1. HN(CH$_{3}$)$_{2}$ on the Ni/Si-terminated NiSi(010) surface (b < a < c setting): r2SCAN+rVV10//rev-vdW-DF2 (remark: the same calculation in rev-vdW-DF2 missed its lab check on binding energies) Gibbs free energy change on adsorption (harmonic) at 200 °C and 10 Pa -0.35 eV, Gibbs free energy change on adsorption (harmonic) at 300 °C and 10 Pa -0.08 eV, Gibbs free energy change on adsorption (harmonic) at 400 °C and 10 Pa 0.17 eV
2. Cu(Me-amd) adsorbed on Cu(111), Me-amd: N,N'-dimethylacetamidinate: RPBE//rev-vdW-DF2 (remark: the same calculation in rev-vdW-DF2 missed its lab check on binding energies) Gibbs free energy change on adsorption (harmonic) at 200 °C and 10 Pa 0.08 eV, Gibbs free energy change on adsorption (harmonic) at 300 °C and 10 Pa 0.39 eV
3. CH$_{3}$CHO/RuAl(110) with mixed Al/Ru termination: optB88-vdW//rev-vdW-DF2 (remark: the same calculation in rev-vdW-DF2 missed its lab check on binding energies) Gibbs free energy change on adsorption (harmonic) at 200 °C and 10 Pa -0.17 eV, Gibbs free energy change on adsorption (harmonic) at 300 °C and 10 Pa 0.10 eV, Gibbs free energy change on adsorption (harmonic) at 400 °C and 10 Pa 0.37 eV
4. surface-bound AlClF$_{2}$ on aluminum-terminated NiAl(100): optB88-vdW//rev-vdW-DF2 (remark: the same calculation in rev-vdW-DF2 missed its lab check on binding energies) Gibbs free energy change on adsorption (harmonic) at 200 °C and 10 Pa -1.49 eV, Gibbs free energy change on adsorption (harmonic) at 300 °C and 10 Pa -1.23 eV, Gibbs free energy change on adsorption (harmonic) at 400 °C and 10 Pa -0.97 eV